Calculated properties

| Formula | Functional | Remark | Result |
|---|---|---|---|
| one rhenium atom on an unsupported GaS monolayer with one sulfur vacancy on the upper side | rev-vdW-DF2 on r²SCAN+rVV10 geometries | the same calculation in r2SCAN+rVV10 missed its lab check; the top is a crossing of two electronic states; the highest hop lies on one face, not in the crossing | energy at the penetration transition state, referenced to the free atom -0.45 eV; relative energy of the pass-through transition state (zero: adatom on pristine sheet) -0.18 eV |
| Nb adatom on a free-standing 1H-MoSe2 monolayer containing a single top-layer Se vacancy | rev-vdW-DF2 on r²SCAN+rVV10 geometries | the same calculation in r2SCAN+rVV10 missed its lab check; the highest hop lies on one face, not in the crossing | energy at the penetration transition state, referenced to the free atom -2.04 eV; relative energy of the pass-through transition state (zero: adatom on pristine sheet) 0.43 eV |
| single Cl atom on a pristine freestanding 1H-WSe2 monolayer | HSE06-D3(BJ) on r²SCAN+rVV10 geometries | r2SCAN+rVV10 missed the one such barrier measured; bonds of the sheet break open; new bonds form within the sheet; partly strain, at r2SCAN+rVV10's lattice constant | E_TS for permeation (relative to the free atom) 5.44 eV; E_TS for penetration relative to ½ Cl2 6.76 eV |
| one cesium atom on an unsupported InSe monolayer with one selenium vacancy on the upper side | HSE06+rVV10 on r²SCAN+rVV10 geometries | the same calculation in r2SCAN+rVV10 missed its lab check; may not be converged | energy at the penetration transition state, referenced to the free atom 0.84 eV; relative energy of the pass-through transition state (zero: adatom on pristine sheet) 2.65 eV |
| one C atom on free-standing graphene with an N-substituted divacancy (4 rim atoms replaced) | rev-vdW-DF2 on r²SCAN+rVV10 geometries | r2SCAN+rVV10 missed the one such barrier measured; changing places with one of the sheet's atoms may be far easier; partly strain, at r2SCAN+rVV10's lattice constant | E_TS for permeation (relative to the free atom) -5.55 eV; E_TS for crossing the sheet vs an adatom on the pristine sheet -4.21 eV |
| one Ga atom on free-standing monolayer InSe with one Se vacancy in the upper face | rev-vdW-DF2 on r²SCAN+rVV10 geometries | the same calculation in r2SCAN+rVV10 missed its lab check | energy at the penetration transition state, referenced to the free atom -0.36 eV; relative energy of the pass-through transition state (zero: adatom on pristine sheet) 1.00 eV |
| single N atom on free-standing monolayer 1H-MoS2 with two S vacancies, one per face, as close together as possible | rev-vdW-DF2 on r²SCAN+rVV10 geometries | r2SCAN+rVV10 missed the one such barrier measured; bonds of the sheet break open; partly strain, at r2SCAN+rVV10's lattice constant | E_TS for permeation (relative to the free atom) -6.54 eV; E_TS for penetration relative to ½ N2 -1.42 eV; E_TS for crossing the sheet vs an adatom on the pristine sheet -5.09 eV |
| one Se atom on free-standing graphene with a single C vacancy whose 3 rim atoms are replaced by N | r²SCAN+rVV10 | r2SCAN+rVV10 missed the one such barrier measured; bonds of the sheet break open | E_TS for permeation (relative to the free atom) 1.95 eV |
| one silicon atom on suspended monolayer 1H-WS2 with a single top-side sulfur vacancy | HSE06-D3(BJ) on r²SCAN+rVV10 geometries | r2SCAN+rVV10 missed the one such barrier measured; bonds of the sheet break open; partly strain, at r2SCAN+rVV10's lattice constant | E_TS for permeation (relative to the free atom) 0.22 eV; E_TS for crossing the sheet vs an adatom on the pristine sheet 1.69 eV |
| single Cl atom on a pristine freestanding 1H-MoS2 monolayer | HSE06-D3(BJ) on r²SCAN+rVV10 geometries | r2SCAN+rVV10 missed the one such barrier measured; bonds of the sheet break open; new bonds form within the sheet; partly strain, at r2SCAN+rVV10's lattice constant | E_TS for permeation (relative to the free atom) 6.79 eV; E_TS for penetration relative to ½ Cl2 8.10 eV |
| Re adatom on a free-standing 1H-WSe2 monolayer with two neighbouring V_Se2 column vacancies, top and bottom Se missing in each | rev-vdW-DF2 on r²SCAN+rVV10 geometries | the same calculation in r2SCAN+rVV10 missed its lab check | energy at the penetration transition state, referenced to the free atom -5.17 eV; relative energy of the pass-through transition state (zero: adatom on pristine sheet) -4.22 eV |
| isolated Ca atom on substrate-free 1T-TiS2 single layer with a cross-layer S vacancy pair on nearest-neighbour top and bottom sites | r²SCAN+rVV10 | this method missed its lab check; includes a lasting relaxation of the sheet; the empty opening is metastable; the highest hop lies on one face, not in the crossing | energy at the penetration transition state, referenced to the free atom -3.13 eV; E_TS for penetration vs. bulk Ca -0.90 eV; relative energy of the pass-through transition state (zero: adatom on pristine sheet) 1.88 eV |